First-principles data

Calculations on Au2GeMoO6 (space group P21/m) with r2SCAN yield a volumetric mass density of 7.00 g/cm³, a formation energy with respect to competing phases of 107 meV atom⁻¹ and a crystal binding energy relative to isolated atoms of 4.63 eV per atom.
Calculations on F8PdZr (space group Pc) with r²SCAN+rVV10 yield a volumetric mass density of 4.84 g/cm³, a formation energy with respect to competing phases of 35 meV atom⁻¹ and a crystal binding energy relative to isolated atoms of 4.46 eV per atom.